{"compound": "rhombohedral Sb2Te3", "space_group": "R-3m", "system": "Sn on Sb's site, with the pure elements as reservoirs", "method": "r²SCAN+rVV10 with HSE06 band edges", "remark": "an unsure finite-size correction; not checked against measurements", "defect formation energy at mid-gap [eV]": -0.44, "lowest-formation-energy charge state at midgap [e]": -1}
{"compound": "HfO2", "space_group": "Pca21", "system": "B on Hf's site, with the pure elements as reservoirs", "method": "r²SCAN with HSE06 band edges", "remark": "not checked against measurements", "defect formation energy at mid-gap [eV]": 5.59, "lowest-formation-energy charge state at midgap [e]": -1}
{"compound": "cubic ordered InAs0.25P0.75", "space_group": "P-43m", "system": "Se incorporated on the P sublattice (Se_P), atomically ordered alloy, each species in equilibrium with its pure elemental phase", "method": "r²SCAN+rVV10 with HSE06 band edges", "remark": "not checked against measurements", "defect formation energy at mid-gap [eV]": -0.76, "lowest-formation-energy charge state at midgap [e]": 1}
{"compound": "cubic BAs", "system": "Si incorporated on the As sublattice (Si_As), each chemical potential set to the energy per atom of the pure element", "method": "HSE", "remark": "not checked against measurements", "defect formation energy at mid-gap [eV]": 0.29, "lowest-formation-energy charge state at midgap [e]": -1, "E_form at the VBM (q = -1) [eV]": 1.20}